CuGa2AsSe2 (No. 119), holes
functional: HSE06 with spin–orbit coupling
maximum power factor per unit relaxation time (PF/τ) for Seebeck magnitudes ≥ 100 μV/K at 600 K: 30 ×10¹⁰ W/(m K² s)

Ca3(BO3)P (No. 194), holes
functional: HSE06 with spin–orbit coupling
(PF/τ)_max (300 K): 45 ×10¹⁰ W/(m K² s)
(PF/τ)_max (600 K): 65 ×10¹⁰ W/(m K² s)
(PF/τ)_max (900 K): 73 ×10¹⁰ W/(m K² s)

As2Te2Se (R-3m), electrons
functional: HSE06 with spin–orbit coupling
maximum power factor per unit relaxation time (PF/τ) for Seebeck magnitudes ≥ 100 μV/K at 600 K: 77 ×10¹⁰ W/(m K² s)

NaNbS2 (No. 194), holes
functional: r²SCAN with spin–orbit coupling
remark: The undoped crystal's own electrons and holes change the coefficient by 10 μV/K or more up to 10¹⁹ per cm³ at 900 K, and the second set's often at heavier doping and lower temperature too. Those values hang on the gap, and on giving electrons and holes the same relaxation time. r2SCAN usually makes a gap too narrow. HSE06 gives these bands a gap of 1.12 eV
maximum power factor per unit relaxation time (PF/τ) for Seebeck magnitudes ≥ 100 μV/K at 600 K: 12 ×10¹⁰ W/(m K² s)

CaSn4Se5 (No. 71), holes
functional: HSE06 with spin–orbit coupling
maximum power factor per unit relaxation time (PF/τ) for Seebeck magnitudes ≥ 100 μV/K at 900 K: 33 ×10¹⁰ W/(m K² s)

Bi3ScS6 (No. 148), holes
functional: HSE06 with spin–orbit coupling
(PF/τ)_max (600 K): 29 ×10¹⁰ W/(m K² s)
(PF/τ)_max (900 K): 33 ×10¹⁰ W/(m K² s)

Cu2CdO4 (No. 141), holes
functional: HSE06 with spin–orbit coupling
(PF/τ)_max (300 K): 33 ×10¹⁰ W/(m K² s)
(PF/τ)_max (600 K): 48 ×10¹⁰ W/(m K² s)
(PF/τ)_max (900 K): 52 ×10¹⁰ W/(m K² s)

HfZr2Se6 (P-3m1), electrons
functional: HSE06 with spin–orbit coupling
(PF/τ)_max (300 K): 17 ×10¹⁰ W/(m K² s)
(PF/τ)_max (600 K): 49 ×10¹⁰ W/(m K² s)
(PF/τ)_max (900 K): 87 ×10¹⁰ W/(m K² s)

15R-zinc monosulfide (No. 160), holes
functional: HSE06 with spin–orbit coupling
maximum power factor per unit relaxation time (PF/τ) for Seebeck magnitudes ≥ 100 μV/K at 300 K: 8.9 ×10¹⁰ W/(m K² s)

ordered Mg0.8Zn0.2Se (No. 160), holes
functional: HSE06 with spin–orbit coupling
(PF/τ)_max (600 K): 9.9 ×10¹⁰ W/(m K² s)

CuIn2PSe2 (No. 119), holes
functional: HSE06 with spin–orbit coupling
maximum power factor per unit relaxation time (PF/τ) for Seebeck magnitudes ≥ 100 μV/K at 300 K: 8.1 ×10¹⁰ W/(m K² s)

Sr4Nb2O9 (No. 176), electrons
functional: HSE06 with spin–orbit coupling
maximum power factor per unit relaxation time (PF/τ) for Seebeck magnitudes ≥ 100 μV/K at 300 K: 4.7 ×10¹⁰ W/(m K² s)

BiSb3Te6 (R-3m), electrons
functional: HSE06 with spin–orbit coupling
(PF/τ)_max (600 K): 14 ×10¹⁰ W/(m K² s)
(PF/τ)_max (900 K): 26 ×10¹⁰ W/(m K² s)

K2Sn2S5 (No. 15), holes
functional: HSE06 with spin–orbit coupling
(PF/τ)_max (900 K): 28 ×10¹⁰ W/(m K² s)

Ba3SrTa2O9 (P63/mmc), electrons
functional: r²SCAN with spin–orbit coupling
(PF/τ)_max (300 K): 16 ×10¹⁰ W/(m K² s)
(PF/τ)_max (600 K): 27 ×10¹⁰ W/(m K² s)
(PF/τ)_max (900 K): 32 ×10¹⁰ W/(m K² s)

FeAs4 (C2/m), holes
functional: HSE06 with spin–orbit coupling
(PF/τ)_max (900 K): 30 ×10¹⁰ W/(m K² s)

CuAuTeSe3 (No. 11), holes
functional: HSE06 with spin–orbit coupling
(PF/τ)_max (600 K): 19 ×10¹⁰ W/(m K² s)
(PF/τ)_max (900 K): 34 ×10¹⁰ W/(m K² s)

Ag4P2S7 (No. 15), electrons
functional: HSE06 with spin–orbit coupling
(PF/τ)_max (600 K): 17 ×10¹⁰ W/(m K² s)
(PF/τ)_max (900 K): 25 ×10¹⁰ W/(m K² s)

51R-carborundum, electrons
functional: r²SCAN with spin–orbit coupling
(PF/τ)_max (300 K): 12 ×10¹⁰ W/(m K² s)
(PF/τ)_max (600 K): 34 ×10¹⁰ W/(m K² s)
(PF/τ)_max (900 K): 57 ×10¹⁰ W/(m K² s)

Sr3(BO3)P (No. 194), electrons
functional: HSE06 with spin–orbit coupling
(PF/τ)_max (300 K): 9.6 ×10¹⁰ W/(m K² s)
(PF/τ)_max (600 K): 28 ×10¹⁰ W/(m K² s)

Na7Al3O8 (No. 2), holes
functional: r²SCAN with spin–orbit coupling
remark: The holes are so heavy that they may hop rather than move in bands, which the calculation assumes
(PF/τ)_max (300 K): 2.7 ×10¹⁰ W/(m K² s)
(PF/τ)_max (600 K): 2.5 ×10¹⁰ W/(m K² s)
(PF/τ)_max (900 K): 3.0 ×10¹⁰ W/(m K² s)

La5B4N9 (No. 57), electrons
functional: HSE06
(PF/τ)_max (300 K): 8.0 ×10¹⁰ W/(m K² s)
(PF/τ)_max (600 K): 19 ×10¹⁰ W/(m K² s)
(PF/τ)_max (900 K): 25 ×10¹⁰ W/(m K² s)

Ba2SrTe3 (No. 164), holes
functional: HSE06 with spin–orbit coupling
(PF/τ)_max (600 K): 16 ×10¹⁰ W/(m K² s)
(PF/τ)_max (900 K): 28 ×10¹⁰ W/(m K² s)

ditin trisulfide (Sn2S3) (No. 11), holes
functional: HSE06 with spin–orbit coupling
(PF/τ)_max (600 K): 18 ×10¹⁰ W/(m K² s)